M11 predicts that the potassium lithium titanium sulfide K₂Li₂TiS₄ (P1, No. 1) has a theoretical bandgap of 6.41 eV.
PBEsol gives the (010) facet of nickel aluminum phosphide Ni₂AlP (P2₁/c, No. 14) (5.4 Å thick film) a theoretical bandgap of 0.00 eV.
BLYP predicts that the Ag-Pd-Sn compound Ag₃Pd₃Sn₂ (Pmm2, No. 25) has a theoretical bandgap of 0.00 eV.
HSE06 gives the (010) facet of Al₂GaPdRh₂Hf₃ (Amm2, No. 38) (12.4 Å thick film) a theoretical bandgap of 0.00 eV.
HSE06 gives a thin film exposing the (100) face of Ta-Rh compound Ta₄Rh₅ (~8 Å thick ({110} of the parent cubic lattice), outermost Rh replaced by Co) a theoretical bandgap of 0.00 eV.
HSE06 gives Zn₈Hg₂S₂Te₅Se₃ (C2, No. 5) a theoretical bandgap of 1.46 eV.
HSE06 predicts that Cd8S2O3SeTe2 (Pmm2) has a theoretical bandgap of 0.00 eV.
HISS predicts that the (0001) facet of iridium palladium arsenide IrPd₃As₈ (R3̄, No. 148) (10.4 Å thick film) has a theoretical bandgap of 0.00 eV.
MVS predicts that the magnesium selenide MgSe (I4̄3m, No. 217) has a theoretical bandgap of 4.04 eV. When MgSe (zinc blende, F-43m) is measured, the band gap is 4.05 eV (300 K).
PBEsol gives Cr6SnSi (Pm-3) a theoretical bandgap of 0.00 eV.
HISS gives the (010) surface of Ni2Cu13 (P-1) (10.7 Å film) a theoretical bandgap of 0.00 eV.
WC gives Ga2SnTe (I-42d) a theoretical bandgap of 0.00 eV.